## ScInN₂(010) [Cm, No. 8], 8.9 Å film
DFT (PBEsol) results
surface formation energy: 1.5 J m⁻²